1. β-Si3N4(0001) with 6.0 NH2 and 6.0 NH per nm², band of the bend of CH bonded to two C and Hf (the 5th highest in wavenumber of 5 such; 5 modes per cell) at the reacting site after the step N-H* + Hf(MeCp)2Me(OMe) → N-Hf(MeCp)2(OMe)* + CH4, 1.5 nm² cell: r²SCAN+rVV10 (remark: such values missed their lab check in r2SCAN+rVV10; the product may have lower forms) lower end of the band's harmonic frequency range 786 cm-1, harmonic vibrational frequency of the band's highest mode 831 cm-1
2. initially bare Ni(111), after adsorbing 4.8 S per nm², reaction 1/2 S2(g) → S(surface), 0.62 nm² cell: rev-vdW-DF2//r²SCAN+rVV10 (remark: r2SCAN+rVV10 missed its lab check; its electronic state is in doubt) mean ΔE_rxn from zero up to this coverage -2.79 eV, mean energy of reaction for raising the coverage from 1.6 per nm² to this value -2.79 eV
3. ruthenium monosilicide (RuSi) (space group Pm-3m), unsupported Ø 0.78 nm nanowire with [110] axial orientation, made, 16 atoms/cell, cell formula Ru₈Si₈: r²SCAN (remark: this method missed its lab check on elements' work functions; magnetic here, unlike the bulk, perhaps spuriously) WF 4.53 eV
4. dicobalt hexacarbonyl tert-butylacetylene adsorbed on amorphous InGaZnO4 with 6.9 OH per nm², associative (non-dissociative) adsorption at 0.43 nm⁻²: rev-vdW-DF2//r²SCAN+rVV10 (remark: not checked against measurements; one small patch, and a learned potential made the glass; the surface is metastable, as it has a lower form) ΔE_ads (negative means binding) -0.76 eV
5. monoclinic (P21/c) Hf0.5Zr0.5O2 with Fe on 12.5% of the cation sites and compensating vacancies on 3.12% of the O sites, stress-free, one quasi-random Hf14Zr14Fe4O62 cell: HSE06 mean static relative permittivity at constant strain 18.3, smallest principal component of the clamped static dielectric tensor 16.1, intermediate principal value of the clamped static dielectric tensor 18.7, maximum principal value of the clamped static dielectric tensor (constant strain) 20.1
6. gas-phase reaction AsCl2(OtBu) → AsCl2 + OtBu: a collision-limit estimate on PBE0-D3(BJ) (remark: not checked against measurements) log10 of an upper bound on the high-pressure rate constant in s⁻¹ at 200 °C -12.3, log10 of an upper bound on the high-pressure rate constant in s⁻¹ at 300 °C -6.7, log10 of an upper bound on the high-pressure rate constant in s⁻¹ at 400 °C -2.8
7. HF adsorbed on Ir(211) precovered with 12.8 F per nm², 1.09 nm² cell: rev-vdW-DF2 (remark: this method missed its lab check on clean surfaces; the layer rearranges into a higher form than its reference, and a lower one may exist; an adsorbed state may be short-lived) binding energy to the surface (negative if bound) -0.34 eV
8. zinc-blende GaAs (space group F-43m), Al on Ga's site, neutral, 1e20 defects/cm³: PBEsol (partly with r²SCAN force constants) + T-matrix and Boltzmann transport (remark: the same calculation in r2SCAN missed its lab check) mean defect-induced phonon scattering rate at 0.5 THz 0.0053 ns⁻¹, mean defect-induced phonon scattering rate at 1 THz 0.10 ns⁻¹, mean defect-induced phonon scattering rate at 1.5 THz 0.80 ns⁻¹, mean defect-induced phonon scattering rate at 2 THz 5.7 ns⁻¹, mean defect-induced phonon scattering rate at 3 THz 31 ns⁻¹, mean defect-induced phonon scattering rate at 4 THz 4.7 ns⁻¹
9. Mg in place of one Nb atom 4.1 Å below the Si-terminated NbSi2(10-12) surface: rev-vdW-DF2 vertical position of Mg above the clean surface's outermost atoms -4.08 Å, Mg displacement from the ideal lattice site 0.06 Å, distance between Mg and the closest Si atom 2.66 Å, distance between Mg and the closest Nb atom 3.14 Å, Bader charge on Mg 1.54 e, maximum host-atom displacement 0.16 Å
10. Rh(acac)2* on Rh(111) with 23.5 B* per nm², 1.57 nm² cell, acac: acetylacetonate: rev-vdW-DF2 (remark: the surface itself rearranges; the layer rearranges into a higher form than its reference, and a lower one may exist; the layer has a lower arrangement that the search missed; the search may have missed a lower arrangement of the layer) r_max(C–O), adsorbate-internal bonds 1.51 Å
11. 4H-silicon carbide, Hᵢ–As(Si) complex, 4H, Si(k) site, q = +1, S = 1/2, approx. Cs symmetry: PBEsol on HSE06 geometries (remark: this charge is never the stable one) summed spin population Σρ(As) 0.32 electrons, summed spin population Σρ(C) 0.39 electrons, summed spin population Σρ(H) 0.11 electrons, summed spin population Σρ(Si) 0.18 electrons
12. CH₂CHCHCH₂(ads) → CH₂CHCHCH(ads) + H(ads) on TiN(100) with mixed N/Ti termination: RPBE//rev-vdW-DF2 (remark: not checked against measurements) surface reaction energy ΔE, each adsorbate in its own cell 1.33 eV
13. monoclinic (P21/c) HfO2 with N on 1.56% of the anion sites and F on 1.56% of the anion sites, fully relaxed Hf₃₂O₆₂NF supercell: r²SCAN (remark: not checked against measurements) pseudocubic lattice parameter, shortest axis 5.122 Å, middle pseudocubic lattice parameter 5.180 Å, longest pseudocubic lattice constant 5.301 Å
14. adsorbate-free Ge-terminated Si(001) surface with 2×1 periodicity, reaction Si (adatom) + Ge (top layer) → Si (top layer) + Ge (adatom) (an adatom's exchange into the top layer), surface supercell of 2.36 nm²: r²SCAN+rVV10 (remark: not checked against measurements) activation barrier 0.95 eV, reverse barrier height E_b,rev 0.97 eV
15. zinc-blende BP (space group F-43m), Sb on B's site, charge +2, no free-carrier scattering, 1e20 defects/cm³: HSE06 (partly with r²SCAN force constants) + T-matrix and Boltzmann transport (remark: the same calculation in r2SCAN missed its lab check on dopants that give free carriers; from a small supercell, whose images affect the defect strongly) mean phonon-defect scattering rate at 1.5 THz (mass perturbation only) 0.53 ns⁻¹, mean phonon-defect scattering rate at 2 THz (mass perturbation only) 2.0 ns⁻¹, mean phonon-defect scattering rate at 3 THz (mass perturbation only) 21 ns⁻¹, mean phonon-defect scattering rate at 4 THz (mass perturbation only) 290 ns⁻¹, mean phonon-defect scattering rate at 6 THz (mass perturbation only) 120 ns⁻¹, mean phonon-defect scattering rate at 8 THz (mass perturbation only) 76 ns⁻¹
16. reaction Ni(Me-amd)2* + H* → Ni(Me-amd)* + HMe-amd* on Al/Ni-terminated NiAl(110), HMe-amd: N,N'-dimethylacetamidine, Me-amd: N,N'-dimethylacetamidinate: harmonic transition-state theory on rev-vdW-DF2 (remark: this method missed its lab check on barriers; the saddle is only one stage's, and another may be higher; DFT didn't follow the whole path) log10 of the forward rate constant in s⁻¹ at 200 °C, per site at unit coverages 0.4, log10 of the forward rate constant in s⁻¹ at 300 °C, per site at unit coverages 2.5, log10 of the forward rate constant in s⁻¹ at 400 °C, per site at unit coverages 3.9, log10 of the reverse reaction rate per site in s⁻¹ at unit coverages and 300 °C 7.4
17. gaseous RuH2(CO), name: carbonyldihydridoruthenium: CCSD(T)//ωB97X-D3(BJ) (remark: not checked against measurements) VIE 8.66 eV, vertical first electron affinity 0.58 eV, EA (adiabatic) 1.06 eV, vertical electron detachment energy of the anion 2.47 eV
18. tungsten mononitride (WN) (space group Pm-3m), point defect Au(W): r²SCAN (remark: not checked against measurements) Au impurity formation energy, referenced to bulk Au and bulk W 5.24 eV
19. amorphous Ga-Zn oxide (Ga:Zn = 5:1), Ga atom (neighbours O at 1.86, 1.88, 1.96 and 2.00 Å; H at 1.78 Å; nearest metal Ga at 3.00 Å; 1.78 Å from the defect) at an O vacancy holding one H (charge 0; as H on metal; the missing O was bonded to 3 Ga; nearest metals Ga at 1.6 Å, Ga at 1.8 Å, Ga at 2.0 Å, Ga at 3.5 Å and Ga at 3.5 Å): LAK on r²SCAN geometries (remark: a learned potential made the glass; the structure isn't a minimum in HSE06; this form is never the stable one in HSE06) s-channel spin population in the atom's projector augmented-wave sphere 0.016 electrons, on-site p spin magnetisation within the PAW radius 0.024 electrons, d-projected spin population within the atomic PAW sphere 0.008 electrons
20. amorphous phase of In-Ga-Zn-O with 3:2:1 cation stoichiometry, O atom (neighbours Ga at 1.90 Å (which has 3 O), Ga at 1.90 Å (4 O), In at 2.18 Å (5 O), In at 2.53 Å (6 O); 3.23 Å from the defect) at an O vacancy holding one H (charge 0; as H on metal; the missing O was bonded to 1 Ga and 3 Zn; nearest metals Zn at 1.7 Å, Ga at 1.8 Å, Zn at 2.0 Å, In at 3.2 Å and Ga at 3.5 Å): LAK on r²SCAN geometries (remark: a learned potential made the glass; this form is never the stable one in HSE06) s-channel spin population in the atom's projector augmented-wave sphere 0.004 electrons, on-site p spin magnetisation within the PAW radius 0.063 electrons
21. CaAuCd (space group Pnma), r2SCAN structure, axes b < a < c: PBEsol + Boltzmann transport with a constant mean free path (remark: the same calculation in r2SCAN missed its lab check; a component's sign depends on the scattering that is assumed) 295 K ordinary Hall coeff. (low field, B along a, − for electrons, + for holes) 2.86 ×10⁻¹⁰ m³/C, ordinary R_H (B ∥ b, B → 0, 295 K) -1.52 ×10⁻¹⁰ m³/C, low-field ordinary Hall coefficient R_H at 295 K for B ∥ c 0.980 ×10⁻¹⁰ m³/C, ordinary Hall effect (OHE) coefficient averaged over orientations at 295 K (weak field, negative for electrons) 0.772 ×10⁻¹⁰ m³/C
22. baddeleyite (zirconium oxide), point defect W(Zr), total magnetization (μB): 2 for q = 0, 3 for q = -1: r²SCAN mass-weighted displacement ΔQ between charge states 0 and -1 3.59 amu^½ Å, peak atomic displacement for the 0/-1 charge-state pair 0.33 Å
23. Ge (Fd-3m) with Sn on 1.85% of the Ge sites (8.1×10²⁰ cm⁻³), periodic array of neutral dopants, at the undoped r2SCAN lattice, no spin-orbit coupling, conduction band edge taken at L: TASK on r²SCAN geometries (remark: not checked against measurements) conduction-band velocity normalised to the undoped value, after correction for supercell folding, at the energy to which one electron per dopant would fill the band 1, Bloch spectral weight of the unfolded CB where E_F would lie if each dopant donated one electron 98 %, Sn-projected weight of the conduction band at the E_F expected for one electron per dopant 1.3 %, projected weight of the undoped conduction band on the atom to be replaced, at the level one electron per dopant would reach 1.9 %
24. one H atom on free-standing monolayer h-BN with a divacancy, where the atom lands: RPBE-D3(0) on r²SCAN+rVV10 geometries total spin magnetic moment 1 μ_B